First-principles data

1. ZrW2MoSe8 [Pmm2]: r2SCAN+D3(BJ) theoretical density 7.628 g cm⁻³, avg. NN distance r$_{NN}$ 2.553 Å, lattice parameter a 3.379 Å, b-axis lattice constant 12.95 Å, c-axis length 5.904 Å, mean bond length at the Se site for 3-fold coordination 2.572 Å
2. Cd$_2$Zn$_5$S$_5$Te$_2$ [R3m], neutral S vacancy (site 5 of 5), 42-atom host supercell: HSE06 mean outward relaxation of the nearest neighbours around the defect 0.070 Å, largest atomic shift in the host crystal 0.737 Å
3. Y2RuFeSi2 [P-4m2], Ga substituting for Si, 1 in 8: TM D(E) averaged from about 0.4 eV below to about 0.4 eV above E$_F$ 0.762 states/eV per atom
4. Cs$_3$KNa$_2$P$_3$H$_3$ [R3]: PBEsol (remark: doubtful) direction-averaged optical dielectric constant 4.822, long-wavelength index of refraction (isotropic average) 2.196
5. Ti$_2$NiAl$_3$, (10-10) surface slab, film thickness ~9 Å, plane indexed on the ordered lattice, Si replacing the outermost Al atoms: PBEsol+DMFT highest long-lived on-site d-electron moment in the paramagnetic (PM) phase 0.446 Bohr magnetons, largest instantaneous d-shell magnetic moment 1.698 Bohr magnetons, quasiparticle mass enhancement 1.354
6. CaScPt$_2$Ga$_2$ (11-20) [P-3m1], d$_{slab}$ = 4.4 Å: r²SCAN avg. NN distance r$_{NN}$ 2.644 Å, vertical distance between the film's topmost and bottommost nuclei 2.885 Å, shortest interatomic distance d$_{min}$ 2.574 Å
7. Ir2Cu3Al5 [C2/m], Zn substituting for Cu (10-fold site), 1 in 12: r²SCAN lattice parameter a 11.99 Å, b-axis lattice constant 4.123 Å, c-axis length 7.034 Å, mean distance between the dopant and its 10 nearest neighbours 2.621 Å, relative change in volume per atom 0.942 %
8. CoIrPt4Al8 [C2/m]: PBEsol atomic volume 14.8 Å³ per atom